First-principles data

Mg3TeSe2 in Cmc2_1 by MACE-MPA-0 (machine-learned potential) -> polycrystalline shear modulus in the Voigt-Reuss-Hill approximation 16.02 GPa, Hill-averaged Young's modulus 42.69 GPa, highest zone-center phonon frequency of the computed cell 263.9 cm-1, formation energy referenced to the P63mc phases of MgTe and MgSe 5.729 meV per atom, Poisson's ratio (Voigt–Reuss–Hill average) 0.333, speed of sound (longitudinal, polycrystalline) 4.341 km/s
Sc2Al3InN6 in C2/m by PET-MAD-S 1.6 (machine-learned potential) -> polycrystalline shear modulus in the Voigt-Reuss-Hill approximation 165.8 GPa, Hill-averaged Young's modulus 397.2 GPa, highest zone-center phonon frequency of the computed cell 725.6 cm-1, Poisson's ratio (Voigt–Reuss–Hill average) 0.198, speed of sound (longitudinal, polycrystalline) 9.359 km/s, vt (polycrystal) 5.745 km/s
PdPtTe2 in R3m by PET-MAD-S 1.6 (machine-learned potential) -> polycrystalline shear modulus in the Voigt-Reuss-Hill approximation 19.64 GPa, Hill-averaged Young's modulus 52.20 GPa, C11 108.0 GPa, C12 71.51 GPa, C13 28.88 GPa, C33 48.10 GPa
AsP in R3m by rev-vdW-DF2 -> polycrystalline shear modulus in the Voigt-Reuss-Hill approximation 45.07 GPa, Hill-averaged Young's modulus 106.6 GPa, ΔH_mix from the R-3m end members As and P 39.89 meV per atom, Poisson's ratio (Voigt–Reuss–Hill average) 0.183
Zn4Si3GeN8 in P1 by PET-MAD-S 1.6 (machine-learned potential) -> polycrystalline shear modulus in the Voigt-Reuss-Hill approximation 116.9 GPa, Hill-averaged Young's modulus 292.6 GPa, highest zone-center phonon frequency of the computed cell 901.2 cm-1, formation energy referenced to the Pna21 phases of ZnGeN2 and ZnSiN2 4.612 meV per atom
HfTh3Pd12 in P-3m1 by MACE-MPA-0 (machine-learned potential) -> polycrystalline shear modulus in the Voigt-Reuss-Hill approximation 60.31 GPa, Hill-averaged Young's modulus 160.4 GPa, highest zone-center phonon frequency of the computed cell 174.3 cm-1, formation energy referenced to the P63/mmc phases of ThPd3 and HfPd3 6.003 meV per atom, Poisson's ratio (Voigt–Reuss–Hill average) 0.330, speed of sound (longitudinal, polycrystalline) 4.383 km/s
Pt2GeSi in Pmma by PET-OMat-S (machine-learned potential) -> polycrystalline shear modulus in the Voigt-Reuss-Hill approximation 46.90 GPa, Hill-averaged Young's modulus 127.8 GPa, Poisson's ratio (Voigt–Reuss–Hill average) 0.363, speed of sound (longitudinal, polycrystalline) 4.106 km/s, vt (polycrystal) 1.904 km/s, Debye temperature (elastic) 254.7 K
LiCu2VS4 in P-42m by DFT (PBEsol) -> polycrystalline shear modulus in the Voigt-Reuss-Hill approximation 13.57 GPa, Hill-averaged Young's modulus 35.12 GPa, highest zone-center phonon frequency of the computed cell 474.6 cm-1, Poisson's ratio (Voigt–Reuss–Hill average) 0.294
BiSbSeTe2 in R3m by SevenNet-l3i5+D3(BJ) (machine-learned potential) -> polycrystalline shear modulus in the Voigt-Reuss-Hill approximation 16.06 GPa, Hill-averaged Young's modulus 41.81 GPa, C11 64.89 GPa, C12 25.62 GPa, C13 26.88 GPa, C33 38.50 GPa
PbSn2SSe2 in P3m1 by MACE-MPA-0 (machine-learned potential) -> polycrystalline shear modulus in the Voigt-Reuss-Hill approximation 18.79 GPa, Hill-averaged Young's modulus 49.54 GPa, C11 70.69 GPa, C12 29.66 GPa, C13 37.61 GPa, C33 58.37 GPa
AlGaPSb in Pm by DFT (PBE) -> polycrystalline shear modulus in the Voigt-Reuss-Hill approximation 33.64 GPa, Hill-averaged Young's modulus 84.59 GPa, Poisson's ratio (Voigt–Reuss–Hill average) 0.257, Vickers hardness predicted by an empirical model 5.080 GPa, speed of sound (longitudinal, polycrystalline) 5.015 km/s, vt (polycrystal) 2.867 km/s
MgZn5S2Se3Te in Pm by MACE-MPA-0 (machine-learned potential) -> polycrystalline shear modulus in the Voigt-Reuss-Hill approximation 21.90 GPa, Hill-averaged Young's modulus 57.49 GPa, highest zone-center phonon frequency of the computed cell 333.0 cm-1, formation energy referenced to the Pm phases of Zn6S2Se3Te and Mg6S2Se3Te 16.52 meV per atom, Poisson's ratio (Voigt–Reuss–Hill average) 0.312, speed of sound (longitudinal, polycrystalline) 4.227 km/s
Ta2NbCN2 in Amm2 by PET-MAD-S 1.6 (machine-learned potential) -> polycrystalline shear modulus in the Voigt-Reuss-Hill approximation 162.3 GPa, Hill-averaged Young's modulus 405.9 GPa
Cu3VSe3S in R3m by PET-OMat-S (machine-learned potential) -> polycrystalline shear modulus in the Voigt-Reuss-Hill approximation 21.28 GPa, Hill-averaged Young's modulus 53.63 GPa, highest zone-center phonon frequency of the computed cell 411.9 cm-1, formation energy referenced to the P-43m phases of Cu3VSe4 and Cu3VS4 -2.126 meV per atom, Poisson's ratio (Voigt–Reuss–Hill average) 0.260, speed of sound (longitudinal, polycrystalline) 3.655 km/s
MnFeNi2 in Pmmm by MEAM (force field) (remark: not the ground state) -> polycrystalline shear modulus in the Voigt-Reuss-Hill approximation 69.27 GPa, Hill-averaged Young's modulus 183.4 GPa
cubic antiperovskite Ca3GeO in Pm-3m by DFT (PBE) (remark: doubtful) -> polycrystalline shear modulus in the Voigt-Reuss-Hill approximation 47.18 GPa, Hill-averaged Young's modulus 110.7 GPa, C11 114.8 GPa, C12 27.43 GPa, C44 49.65 GPa, Poisson's ratio (Voigt–Reuss–Hill average) 0.174
chalcopyrite zinc silicon diphosphide by DFT (PBE) -> polycrystalline shear modulus in the Voigt-Reuss-Hill approximation 55.16 GPa, Hill-averaged Young's modulus 137.3 GPa, C11 141.9 GPa, C12 64.09 GPa, C13 64.66 GPa, C33 136.5 GPa
Sc2InGaO6 in R3 by DFT (PBEsol) -> polycrystalline shear modulus in the Voigt-Reuss-Hill approximation 77.51 GPa, Hill-averaged Young's modulus 204.0 GPa, highest zone-center phonon frequency of the computed cell 636.9 cm-1, formation energy referenced to the R-3 phases of ScInO3 and ScGaO3 6.904 meV per atom, Poisson's ratio (Voigt–Reuss–Hill average) 0.316, speed of sound (longitudinal, polycrystalline) 7.281 km/s
Si5GeC2 in P-42m by PET-OMAD-S (machine-learned potential) -> polycrystalline shear modulus in the Voigt-Reuss-Hill approximation 68.34 GPa, Hill-averaged Young's modulus 173.8 GPa, Poisson's ratio (Voigt–Reuss–Hill average) 0.272, Vickers hardness predicted by an empirical model 10.32 GPa, speed of sound (longitudinal, polycrystalline) 8.088 km/s, vt (polycrystal) 4.530 km/s
NbCoPb in F-43m by DFT (PBEsol) -> polycrystalline shear modulus in the Voigt-Reuss-Hill approximation 66.60 GPa, Hill-averaged Young's modulus 175.5 GPa, C11 288.9 GPa, C12 95.88 GPa, C44 51.77 GPa
InGaSb2 in P3m1 by PET-OMAD-S (machine-learned potential) -> polycrystalline shear modulus in the Voigt-Reuss-Hill approximation 21.32 GPa, Hill-averaged Young's modulus 55.01 GPa, C11 71.55 GPa, C12 31.87 GPa, C13 24.21 GPa, C33 89.91 GPa
InGa3N4 in P-43m by DFT (PBE) -> polycrystalline shear modulus in the Voigt-Reuss-Hill approximation 85.05 GPa, Hill-averaged Young's modulus 215.7 GPa, formation energy referenced to the F-43m phases of InN and GaN 42.32 meV per atom, Poisson's ratio (Voigt–Reuss–Hill average) 0.268, Vickers hardness predicted by an empirical model 12.84 GPa, speed of sound (longitudinal, polycrystalline) 6.593 km/s
HfZrN2 in I4_1/amd by PET-OMat-S (machine-learned potential) -> polycrystalline shear modulus in the Voigt-Reuss-Hill approximation 133.1 GPa, Hill-averaged Young's modulus 337.7 GPa, C11 501.2 GPa, C12 116.6 GPa, C13 114.1 GPa, C33 501.8 GPa
MgZnGe2O6 in R3 by rigid-ion Morse (force field) -> polycrystalline shear modulus in the Voigt-Reuss-Hill approximation 89.71 GPa, Hill-averaged Young's modulus 232.4 GPa, C11 383.4 GPa, C12 147.9 GPa, C13 88.82 GPa, C33 309.1 GPa